First-principles data

r2SCAN+U gives Fe2(OH)3Cl (11-1) (C2/m) (top layer Cl, then OH, from the bulk band edges) a VBM depth below vacuum of 5.03 eV.
r2SCAN+rVV10 predicts that PtRhTe4 (100) (P2/m) (top layer 2 Te, then PtRh) has a surface energy γ of 0.36 J/m².
r2SCAN+rVV10 with HSE06 band edges predicts that Cr substituting for Ca (Cr(Ca)) in CaAgBi (P6_3mc) (growth conditions most conducive to defect formation) (remark: further charges may be stable) has a defect formation energy E^f for a mid-gap Fermi level of 0.94 eV.
DFT (r2SCAN) gives Sr3Pd3Zn (001) (Cmcm) (top layer a half layer of Zn, then Pd) a mean in-plane tensile surface stress of 0.5 N/m.
r2SCAN+rVV10 gives CsCuS4 (010) (P2_12_12_1) (top layer S, then S (out of CsS), Cs (out of CsS) and CuS) an energy of occupied surface states above the valence band maximum of 0.63 eV, a depth of empty surface states below the conduction band minimum of 0.17 eV and a mean in-plane tensile surface stress of 0.0 N/m.
DFT (r2SCAN) predicts that D022 Mn3Ge (101) (top layer a half layer of Mn, then Mn and Ge) has a mean in-plane tensile surface stress of 0.0 N/m.
hybrid DFT (HSE06) predicts that rhombohedral Fe2(SO4)3 (0001) (top layer Fe, then 3 O, from the bulk band edges) has an electron affinity of 6.60 eV.
r2SCAN+rVV10 with HSE06 band edges gives As substituting for Se (As(Se)) in orthorhombic SiSe2 (Ibam) (growth conditions most conducive to defect formation) a defect formation energy E^f for a mid-gap Fermi level of 1.11 eV.
r2SCAN with HSE06 band edges gives Ga on the Cu site (Ga(Cu)) in CuBeGaSe3 (Cm) (remark: further charges may be stable) an E(2+/1+) - E_VBM of 0.98 eV, an E_CBM - E(2+/1+) of 0.81 eV, an E(1+/0) - E_VBM of 1.02 eV and an E_CBM - E(1+/0) of 0.78 eV.
hybrid DFT (HSE06) predicts that the B–Cu complex (B(Si)–Cu(i)) in low quartz (SiO2) has a total spin moment for q = +1 of 1 μ_B and a total spin moment for q = 0 of 0 μ_B.
r2SCAN with HSE06 band edges predicts that a vacant O site (Va(O)) in double perovskite Sr2NdTaO6 (Wyck. 4e, frac. coords [0.18, 0.04, 0.27]) (remark: further charges may be stable) has a number of unpaired spins in charge state +2 of 0.00, a number of unpaired spins in charge state +1 of 1 and a number of unpaired spins in charge state 0 of 0.00.
r2SCAN+rVV10 gives CaSb2O4 (100) (C2/m) (top layer Sb, then SbO2) an out-of-plane displacement of outer antimony atoms (positive away from the slab centre) of 0.01 Å.
DFT (r2SCAN) predicts that CsCl-type ScRu (110) (top layer ScRu, then ScRu) has a mean in-plane tensile surface stress of 2.4 N/m.
DFT (r2SCAN) predicts that a random alloy of LaRu0.5Pt1.5 (Fd-3m) has a mean separation between nearest-neighbor ruthenium atoms of 2.67 Å, a mean separation between nearest-neighbor ruthenium and platinum atoms of 2.74 Å and a mean separation between nearest-neighbor platinum atoms of 2.77 Å.
DFT (r2SCAN) predicts that Co4Al3Ge (010) (Pmmm) (top layer Co2Al2, then Co2AlGe) has a work function φ of 4.70 eV.
DFT (r2SCAN) predicts that a randomly mixed alloy of LaxMg1−xCoGe (x = 0.25) (P4/nmm) has a mean abs. μ_spin in Co spheres of 0.74 μ_B.
DFT (r2SCAN) gives a neutral vacant Cu site (Va(Cu)) in Sc2Cu2In (P4/mbm) (Cu-rich chemical potentials) an E_form of 0.87 eV.
r2SCAN+U gives CaLaFeSbO6 (1-11) (P1) (top layer O, then FeSb, from the bulk band edges) a VBM depth below vacuum of 4.81 eV.
hybrid DFT (HSE06) predicts that Zr substituting for Y (Zr(Y)) in CaYCuTeSe2 (Cmcm) (remark: further charges may be stable) has an E(1+/0) - E_VBM of 1.02 eV and an E_CBM - E(1+/0) of 0.45 eV.
hybrid DFT (HSE06) predicts that the (0001) surface of BaFe4O7 (P63/m) (ending in Fe over 3 O, from the bulk band edges) has an electron affinity of 2.35 eV.
DFT (r2SCAN) gives BaCuO2 (001) (Cmcm) (top layer BaCuO2, then BaCuO2, pattern: 2 of 2 that end so) an on-site magnetic moment μ of the outermost Cu atoms of 0.37 μ_B.
DFT (r2SCAN) predicts that a neutral vacant O site (Va(O)) in Y2WO6 (P2_12_12_1) (Wyckoff position 4a at (0.24, 0.32, 0.02), O-rich limit) has a formation energy of the unrelaxed defect of 5.99 eV and a change in total magnetization of 0.0 μ_B.
DFT (r2SCAN) predicts that mawsonite Cu6Fe2SnS8 (110) (top layer a half layer of Cu, then 2 S) has a surface energy γ of 0.43 J/m².
hybrid DFT (HSE06) gives H at an interstitial site (H(i)) in Ca6Bi2AsP (P2_1/c) an E(1+/1−) - E_VBM of 0.54 eV and an E_CBM - E(1+/1−) of 0.83 eV.
DFT (r2SCAN) predicts that a neutral O vacancy in alpha-NbO2 (I41/a) (site 16f at 0.13 0.01 0.26, O-rich) has a formation energy of the unrelaxed defect of 6.44 eV and a change in total magnetization of 0.0 μ_B.
r2SCAN+rVV10 with HSE06 band edges predicts that Li substituting for Zn (Li(Zn)) in ZnIn2Se2S2 (P1) (remark: further charges may be stable) has an E(0/1−) - E_VBM of 0.41 eV and an E_CBM - E(0/1−) of 1.77 eV.
r2SCAN+rVV10 gives the (133) surface of SeS (Fddd) (ending in SeS over SeS and SeS) a surface energy γ of 0.03 J/m².
DFT (r2SCAN) predicts that Y11In6Ge4 (110) (I4/mmm) (top layer Y2In (out of Y4In), then Y5Ge2 and, on the other side, top layer 2 Y (out of Y4In), then Y4In6Ge2) has a mean E_surf of 1.26 J/m² and an average isotropic surface stress (positive = tensile) of 0.8 N/m.
DFT (r2SCAN) gives a neutral Mn vacancy in Heusler Ru2MnGa (Fm-3m) (Mn-rich) an E_form of 3.55 eV.
DFT (r2SCAN) predicts that CaBiVO5 (010) (Pbca) (top layer O, then Ca, from the bulk band edges) has a VBM depth below vacuum of 6.36 eV.
r2SCAN with HSE06 band edges predicts that B substituting for Hf (B(Hf)) in m-HfO2 has a number of unpaired spins in charge state +3 of 0.00, a number of unpaired spins in charge state 0 of 1 and a number of unpaired spins in charge state -1 of 0.00.
hybrid DFT (HSE06) predicts that Te on the Mg site (Te(Mg)) in Sr2MgTeO6 (C2/m) has an E(4+/2+) - E_VBM of 1.70 eV and an E_CBM - E(4+/2+) of 2.88 eV.